Calculated properties

β-Al1.25Ga0.75O3/β-AlGaO3 on β-Al0.5Ga1.5O3(−201) by a dielectric-dependent hybrid+SOC => conduction band offset of β-AlGaO$_{3}$ with respect to β-Al$_{1.25}$Ga$_{0.75}$O$_{3}$ -0.200 eV, calculated bandgap of β-Al$_{1.25}$Ga$_{0.75}$O$_{3}$ 6.515 eV, calculated bandgap of β-AlGaO$_{3}$ 6.225 eV
AlGaAs$_{2}$ (001) with a Ru$_{2}$B$_{3}$ overlayer by DFT-r2SCAN => interfacial energy per unit area (γ$_{int}$) 1.32 J m⁻²
Hg0.125Cd0.875S/Cd0.75Mg0.25S on Hg0.125Cd0.875S(001) by HSE06+SOC => conduction band offset of Cd$_{0.75}$Mg$_{0.25}$S with respect to Hg$_{0.125}$Cd$_{0.875}$S 0.481 eV, valence band offset of Hg$_{0.125}$Cd$_{0.875}$S with respect to Cd$_{0.75}$Mg$_{0.25}$S 0.222 eV, calculated bandgap of Hg$_{0.125}$Cd$_{0.875}$S 1.848 eV, calculated bandgap of Cd$_{0.75}$Mg$_{0.25}$S 2.552 eV
a-GaNdO$_{3}$/4H-SiC by DFT-r2SCAN (remark: a learned potential made the glass) => density of the dielectric 6.000 g/cc, relative permittivity of the insulating film at optical frequencies 3.758
Ni$_{3}$C (10$\bar{1}$4) [R$\bar{3}$c] deposited on Np (001) [Pnma] by r2SCAN+rVV10 => separation work 4.37 J m⁻², shortest film–substrate distance 2.34 Å, ΔΦ (Ni$_{3}$C relative to Np) 1.08 eV
P-62m Pt2Ge(10-11) on Immm RbO(011) by r2SCAN+rVV10 => shortest film–substrate distance 2.10 Å, interface dipole 3.23 eV
junction between Si$_{0.03125}$Ge$_{0.875}$Sn$_{0.09375}$ and Ge, (001) orientation, at the in-plane lattice constant of Ge by HSE06+SOC => conduction band offset of Ge with respect to Si$_{0.03125}$Ge$_{0.875}$Sn$_{0.09375}$ 0.041 eV, valence band offset of Si$_{0.03125}$Ge$_{0.875}$Sn$_{0.09375}$ with respect to Ge 0.182 eV, calculated bandgap of Si$_{0.03125}$Ge$_{0.875}$Sn$_{0.09375}$ 0.492 eV, calculated bandgap of Ge 0.716 eV
Ir(001) on NaTaO3(001) (orthorhombic perovskite structure) by r2SCAN+rVV10 with HSE06 band edges => Φ$_{Bn}$ 0.95 eV
Fm-3m HfO2(111) on Pnma GeS(100) by r2SCAN+rVV10 with HSE06 band edges => valence band offset of HfO$_{2}$ with respect to GeS -2.76 eV, conduction band offset of HfO$_{2}$ with respect to GeS 0.98 eV
Fm-3m PtSn2(111) on Cmc21 Ca3Ti2O7(100) by r2SCAN+rVV10 (remark: this method failed a lab check: work of separation) => separation work 0.80 J m⁻²
Sc in place of Mo at the interface of MoSi2(110) on Si(001), 1.12×10¹⁴ per cm² by DFT-r2SCAN (remark: another sort of site lies lower; a nearly equal site gives another shift; an idealized interface; this method failed its lab check) => n-type Schottky barrier Φ$_{Bn}$ 0.49 eV, p-type Schottky barrier height 0.29 eV
TiSi$_{2}$ (111) [Fddd] deposited on MoSe$_{2}$ (0001) [P6$_{3}$/mmc] by r2SCAN+rVV10 (remark: this method failed a lab check: work of separation) => separation work 0.40 J m⁻²
MgSe (100) [Fm$\bar{3}$m] deposited on RbHoS$_{2}$ (10$\bar{1}$1) [R$\bar{3}$m] by r2SCAN+rVV10 => separation work 0.38 J m⁻², shortest film–substrate distance 2.51 Å, interface dipole 1.32 eV
Ge (100) with a Ta overlayer by r2SCAN with HSE06 band edges => Φ$_{Bn}$ 0.54 eV, Φ$_{Bp}$ 0.12 eV [lab value: Ta on Ge: Schottky barrier for electrons = 0.552 eV (n-type, sputtered, no nitrogen)]
F-terminated diamond (100) with a NiGe overlayer by DFT-r2SCAN => interfacial energy per unit area (γ$_{int}$) -2.61 J m⁻²
rock salt-structured TaN (001)/Al$_{3}$Sc (111) interface by r2SCAN+rVV10 (remark: this method failed its lab check) => Young contact angle θ$_{Y}$ 62 deg